Simulation summary

Hf$_6$NO [P$\bar{3}$], +2% isotropic strain within the (0001) plane
functional: DFT (r2SCAN)
cell volume per atom: 18 Å3/atom